DFT results

compound; space group; case; functional; binding energy (positive if they attract) (Y_Hf(-1) + v_O(+2) → Y_Hf–v_O(+1)) [eV]; binding energy (positive if they attract) (Y_Hf(-1) + v_O(+1) → Y_Hf–v_O(0)) [eV]; binding energy (positive if they attract) (Y_Hf(-1) + v_O(0) → Y_Hf–v_O(-1)) [eV]; binding energy (positive if they attract) (Y_Hf(-1) + v_O(-1) → Y_Hf–v_O(-2)) [eV]
monoclinic HfO2; #14; Y incorporated on the Hf sublattice adjacent to an O-site vacancy; PBE0; 0.78; 0.54; 0.05; -0.21